Si₀.₅Ge₀.₅(100)-(2×1), with one H on each dimer atom, after adsorbing 1.6 HF per nm², reaction HF(g) → HF(surface, split or whole), 1.23 nm² surface cell by RPBE//r²SCAN+rVV10 (remark: r2SCAN+rVV10 missed its lab check on metals; a rebuilt layer, which a real surface needn't reach; one random arrangement of the alloy) → mean reaction energy (from zero up to this coverage) -0.81 eV, mean reaction energy (from 0.8 per nm² up to this coverage) -0.94 eV
hydroxylated m-HfO₂(1̄11) [2.3 terminal + 2.3 bridging OH nm⁻², 3.1 OH nm⁻² → F], reaction OH(surface) + HF(g) → F(surface) + H2O(g), 1.31 nm² surface cell by RPBE//r²SCAN+rVV10 (remark: not checked against measurements) → mean reaction energy (from zero up to this coverage) -0.55 eV, mean reaction energy (from 1.5 per nm² up to this coverage) -0.49 eV
HCl-treated Al₂O₃(0001) (alpha phase, bare before treatment, 15.3 molecules adsorbed per nm²), reaction HCl(g) → HCl(surface, split or whole), 1.37 nm² surface cell by r²SCAN+rVV10 (remark: not checked against measurements; a rebuilt layer, which a real surface needn't reach) → mean reaction energy (from zero up to this coverage) -0.73 eV, mean reaction energy (from 10.2 per nm² up to this coverage) 0.38 eV
rearranged form of fluorinated rutile TiO2(110), with terminal F and bridging F, after replacing 3.5 O per nm² by 2 F each, reaction O(surface) + F2(g) → 2 F(surface) + 1/2 O2(g), 1.15 nm² surface cell by rev-vdW-DF2//r²SCAN+rVV10 (remark: not checked against measurements; a rebuilt layer, which a real surface needn't reach; sensitive to the slab's thickness) → mean reaction energy (from zero up to this coverage) -3.79 eV
rearranged form of amorphous InGaZnO4 with OH, after replacing 6.9 OH per nm² by F, reaction OH(surface) + 1/2 F2(g) → F(surface) + 1/2 O2(g) + 1/2 H2(g), 1.16 nm² cell by HSE06//r²SCAN+rVV10 (remark: not checked against measurements; one patch of a glass that a learned potential made) → mean reaction energy (from zero up to this coverage) -0.46 eV
initially bare Mo(100), after adsorbing 1.3 N per nm², reaction N(g) → N(surface), 0.79 nm² cell by r²SCAN+rVV10 (remark: this method missed its lab check; r2SCAN+rVV10's magnetism here may be an artefact) → mean reaction energy (from zero up to this coverage) -7.28 eV
F-adsorbed NiAl(110) (θ = 17.3 F/nm², initially adsorbate-free surface), reaction HF(g) → F(surface) + 1/2 H2(g), 0.92 nm² surface cell by r²SCAN+rVV10 (remark: this method missed its lab check; a rebuilt layer, which a real surface needn't reach) → mean reaction energy (from zero up to this coverage) -1.65 eV
TiN(111), with a full layer of O in the places of the next N, after adsorbing 3.2 Cl per nm², reaction HCl(g) → Cl(surface) + 1/2 H2(g), 0.93 nm² surface cell by RPBE//r²SCAN+rVV10 (remark: not checked against measurements; a rebuilt layer, which a real surface needn't reach) → mean reaction energy (from zero up to this coverage) -1.16 eV
silanol-terminated α-cristobalite SiO₂(101) (4.9 single silanols/nm²) with 0.6 OH/nm² replaced by F, reaction OH(surface) + HF(g) → F(surface) + H2O(g), 1.63 nm² surface cell by rev-vdW-DF2//r²SCAN+rVV10 (remark: not checked against measurements) → mean reaction energy (from zero up to this coverage) -0.31 eV
HF-covered GaAs(110) (8.9 HF/nm², initially bare), reaction HF(g) → HF(surface, split or whole), 1.35 nm² surface cell by (RPA+rSE)@PBEsol//r²SCAN+rVV10 (remark: r2SCAN+rVV10 missed its lab check on metals) → mean reaction energy (from zero up to this coverage) -0.81 eV
β-Si3N4(0001) with 6.0 F and 6.0 NH per nm², after replacing 4.0 N per nm² by 3 F each, reaction N(surface) + 3/2 F2(g) → 3 F(surface) + 1/2 N2(g), 1.50 nm² cell by r²SCAN+rVV10 (remark: not checked against measurements; a rebuilt layer, which a real surface needn't reach) → mean reaction energy (from zero up to this coverage) -10.50 eV
(2×1)-reconstructed Si(100) with one H on every dimer atom after H→I exchange of 3.4 per nm², reaction H(surface) + HI(g) → I(surface) + H2(g), 1.18 nm² surface cell by rev-vdW-DF2//r²SCAN+rVV10 (remark: r2SCAN+rVV10 missed its lab check on metals) → mean reaction energy (from zero up to this coverage) -0.96 eV, mean reaction energy (from 1.7 per nm² up to this coverage) -0.97 eV
initially bare Ir(111), after adsorbing 11.8 S per nm², reaction H2S(g) → S(surface) + H2(g), 0.76 nm² cell by RPBE//r²SCAN+rVV10 (remark: r2SCAN+rVV10 missed its lab check; a rebuilt layer, which a real surface needn't reach) → mean reaction energy (from zero up to this coverage) -0.45 eV
clean Cu(111) surface after uptake of 6.1 N atoms/nm², reaction 1/2 N2(g) → N(surface), 0.66 nm² surface cell by RPBE//r²SCAN+rVV10 (remark: r2SCAN+rVV10 missed its lab check; a rebuilt layer, which a real surface needn't reach) → mean reaction energy (from zero up to this coverage) 1.71 eV, mean reaction energy (from 4.6 per nm² up to this coverage) 1.95 eV
(0001)-oriented 4H-SiC bearing a single OH on every first-layer Si, following ligand exchange of OH for Cl at an areal density of 1.0 × 10¹⁴ cm⁻², reaction OH(surface) + 1/2 Cl2(g) → Cl(surface) + 1/2 O2(g) + 1/2 H2(g), 0.98 nm² surface cell by rev-vdW-DF2//r²SCAN+rVV10 (remark: r2SCAN+rVV10 missed its lab check on metals; on the hexagonally stacked one of this polytype's two terraces; the starting surface has a lower form) → mean reaction energy (from zero up to this coverage) 1.94 eV
(111)-oriented bixbyite In₂O₃ with 6.8 oxygen atoms per nm² of its clean surface exchanged for bromine at 2 Br per O, reaction O(surface) + Br2(g) → 2 Br(surface) + 1/2 O2(g), 1.78 nm² surface cell by rev-vdW-DF2//r²SCAN+rVV10 (remark: not checked against measurements; a rebuilt layer, which a real surface needn't reach) → mean reaction energy (from zero up to this coverage) -0.15 eV
surface formed by adsorbing 7.1 F per nm² on clean NiSi(010) (Miller indices in the Pnma cell whose shortest axis is b), reaction HF(g) → F(surface) + 1/2 H2(g), 1.13 nm² surface cell by RPBE//r²SCAN+rVV10 (remark: not checked against measurements; a rebuilt layer, which a real surface needn't reach; the starting surface has a lower form) → mean reaction energy (from zero up to this coverage) -1.12 eV
rearranged bare (010)-oriented beta-Ga₂O₃ surface after adsorbing 20.4 × 10¹⁴ H atoms/cm², reaction H(g) → H(surface), 1.37 nm² surface cell by HSE06//r²SCAN+rVV10 (remark: not checked against measurements; a rebuilt layer, which a real surface needn't reach) → mean reaction energy (from zero up to this coverage) -2.49 eV
clean Ag(100) surface after uptake of 6.0 Br atoms/nm², reaction HBr(g) → Br(surface) + 1/2 H2(g), 1.33 nm² surface cell by RPBE//r²SCAN+rVV10 (remark: r2SCAN+rVV10 missed its lab check) → mean reaction energy (from zero up to this coverage) -0.71 eV
AlN(10-10), with one OH on each top Al and one H on each top N, after adsorbing 4.3 HF per nm², reaction HF(g) → HF(surface, split or whole), 0.93 nm² surface cell by rev-vdW-DF2//r²SCAN+rVV10 (remark: not checked against measurements; a rebuilt layer, which a real surface needn't reach; the starting surface has a lower form) → mean reaction energy (from zero up to this coverage) -2.19 eV, mean reaction energy (from 2.2 per nm² up to this coverage) -2.36 eV
initially bare Al(110), after adsorbing 2.2 N per nm², reaction 1/2 N2(g) → N(surface), 0.90 nm² cell by r²SCAN+rVV10 (remark: this method missed its lab check; a rebuilt layer, which a real surface needn't reach) → mean reaction energy (from zero up to this coverage) -1.56 eV, mean reaction energy (from 1.1 per nm² up to this coverage) -1.74 eV
rearranged form of bare C54-TiSi2(001), after adsorbing 0.6 Cl per nm², reaction Cl(g) → Cl(surface), 1.57 nm² surface cell by rev-vdW-DF2//r²SCAN+rVV10 (remark: not checked against measurements; a rebuilt layer, which a real surface needn't reach) → mean reaction energy (from zero up to this coverage) -4.03 eV
F-adsorbed RuAl(110) (θ = 16.0 F/nm², initially adsorbate-free surface), reaction 1/2 F2(g) → F(surface), 1.00 nm² surface cell by rev-vdW-DF2//r²SCAN+rVV10 (remark: r2SCAN+rVV10 missed its lab check; a rebuilt layer, which a real surface needn't reach; r2SCAN+rVV10's magnetism here may be an artefact) → mean reaction energy (from zero up to this coverage) -4.03 eV, mean reaction energy (from 12.0 per nm² up to this coverage) -3.90 eV
Cl-covered cubic TaN(100) at a coverage of 1.3 Cl atoms/nm², starting from the clean surface, reaction 1/2 Cl2(g) → Cl(surface), 0.77 nm² surface cell by rev-vdW-DF2//r²SCAN+rVV10 (remark: not checked against measurements; the starting surface has a lower form) → mean reaction energy (from zero up to this coverage) -2.82 eV